Task: estimate the DFT (PBEsol) result for a Co substitutional on Fe in D019 Fe₃Ga (P6₃/mmc, hexagonal) (1 in 18).
Answer: electronic DOS in a window of about ±0.4 eV centered on the Fermi energy 0.800 states/eV per atom, spin polarisation in the vicinity of the Fermi level -10.40 %, total spin moment per cell 37.99 Bohr magnetons and highest spin magnetic moment among all atomic sites 2.258 Bohr magnetons